Compound & Case & Functional & Remark & Result \\
\hline
SiOₓ glass (x = 1.5, simulated as Si$_{44}$O$_{66}$) & reaction Si-Si + NH3 → Si-NH2 + H-Si of one molecule with one Si-Si bond, local geometry of one site picked for a low-lying saddle point: 2.42 Å bond from the attacked Si (bound to 2 O, 2 Si) to the leaving Si (bound to 2 O, 2 Si, angles to the bond 101°, 105° and 125°) & r2SCAN on r2SCAN+rVV10 geometries & the same calculation in r2SCAN+rVV10 missed its lab check on reaction energies; the glass is a bond-switching model & overall reaction energy from the free gas molecule and guest-free glass to the product (negative if downhill) -0.12 eV \\
bare (110)-oriented tungsten surface & surface W atom (bonded to H and 10 W, and to C of the adsorbate; level with the adsorbate-free surface's top heavy atom; one of 2 alike) beside the adsorbed product of the step SiMe3* → SiMe2* + Me* (earlier: SiMe3(NMe2) dissociates at its bond to NMe2), 0.88 nm⁻² coverage & r2SCAN ΔSCF on r2SCAN+rVV10 geometries & its lab check passed, but had no case like this; the product may have lower forms & Fermi-referenced W 4f7/2 XPS binding energy calibrated to a single measured peak 31.25 eV; W 4f7/2 core-level shift with respect to the substrate line -0.14 eV; initial-state W 4f7/2 chemical shift referenced to the substrate signal 0.02 eV; W 4f7/2 XPS shift due to final-state effects, measured from the substrate's own peak -0.16 eV \\
In$_2$O$_3$ (amorphous) & O atom (bonded to 4 In; 3.45 Å from the defect) at interstitial H (charge -1; as a hydroxyl; nearest metals In at 2.7 Å, In at 2.9 Å, In at 2.9 Å, In at 3.0 Å and In at 3.2 Å) & HSE06 on r2SCAN geometries & such values missed their lab check; a learned potential made the glass; the structure isn't a minimum in HSE06; it may ionize in a larger cell; metals trap two of the electrons, and in HSE06 such forms are almost never as stable as charge +1; includes a lasting rearrangement of the glass & ¹⁷O NMR quadrupolar coupling parameter C_Q 2.71 MHz \\
the gas-phase reaction Te(NHMe)2 → TeH(NHMe) + HN=CH2 & - & transition-state theory on CCSD(T)//PBE0-D3(BJ) & not checked against measurements & log10 of the high-pressure-limit rate constant in s⁻¹ at 200 °C -8.4; log10 of the high-pressure-limit rate constant in s⁻¹ at 300 °C -4.6; log10 of the high-pressure-limit rate constant in s⁻¹ at 400 °C -1.9 \\
gaseous Mo(NH2)2 & name: diamidomolybdenum & binary-encounter-Bethe (BEB) theory on Hartree-Fock orbitals with an ωB97M-V threshold & not checked against measurements; Hartree-Fock's electronic state may differ from DFT's & electron-impact ionization rate constant (Maxwellian EEDF, T$_e$ = 2 eV) 6.9e-16 m³/s; electron-impact ionization rate constant (Maxwellian EEDF, T$_e$ = 3 eV) 4e-15 m³/s; electron-impact ionization rate constant (Maxwellian EEDF, T$_e$ = 5 eV) 2e-14 m³/s; electron-impact ionization rate constant (Maxwellian EEDF, T$_e$ = 10 eV) 8.6e-14 m³/s \\
the gas-phase dissociative ionization e⁻ + Ru(allyl)Br → RuBr + allyl⁺ + 2 e⁻ & - & PBE0-D3(BJ)//ωB97X-D3(BJ) & not checked against measurements & thermochemical threshold at 0 K 11.23 eV \\
native oxide of molybdenum, modeled as amorphous MoO$_3$ with 4.1 OH per nm² & reaction O-H* + MoOCl4 → O-MoCl4(OH)*, lateral cell area: 1.46 nm² & r2SCAN+rVV10 & not checked against measurements; one patch of a glass that a learned potential made & reaction energy from the separated reactants to the adsorbed products -0.06 eV \\
O-site vacancy in 1:1 Ga:Zn amorphous oxide (cation atomic ratio) & 162-atom model no. 8 & HISS & a learned potential made the glass; not checked against measurements & long-range migration barrier from the lowest-energy site, charge state +2 2.58 eV \\